{"formula": "Ti2Co3Si", "sg": "P63/mmc", "case": "(11-21) surface", "xc": "DFT (r2SCAN)", "surface energy σ [J m⁻²]": 2.62}
{"formula": "Ta4Co8Ga3Al", "sg": "Pm-3m", "xc": "DFT (r2SCAN)", "mean energy for a set of vacant lattice sites [eV]": 1.84}
{"formula": "tetragonal AgCd₁₅Ge₁₅BiAs₃₂", "sg": "P4̄", "xc": "HSEsol", "mass density [g/cm3]": 5.73, "energy above the convex hull of competing phases [meV atom⁻¹]": 22}
{"formula": "tetragonal Ni₄Cu₁₄Be₁₆TlBi", "sg": "P4mm", "xc": "DFT-PBEsol", "mass density [g/cm3]": 7.30, "energy above the convex hull of competing phases [meV atom⁻¹]": 37, "total DOS at the Fermi energy [per eV per atom]": 0.34}
{"formula": "tetragonal NaCuSe", "sg": "P4/nmm", "xc": "DFT (r2SCAN)", "mass density [g/cm3]": 4.90, "energy above the convex hull of competing phases [meV atom⁻¹]": 41, "cohesive energy (E_coh) [eV per atom]": 3.22}
{"formula": "monoclinic AlNbSe₂I₅", "sg": "C2/m", "xc": "r2SCAN+rVV10", "atomic volume [Å³/atom]": 35.3}
{"formula": "Y2BeTe4", "sg": "Pnma", "xc": "r2SCAN+rVV10", "formation energy [eV per atom]": -1.28}
{"formula": "monoclinic Mg₆Ti₉N₁₆", "sg": "C2/m", "xc": "DFT (r2SCAN)", "mass density [g/cm3]": 4.28, "cohesive energy (E_coh) [eV per atom]": 5.73}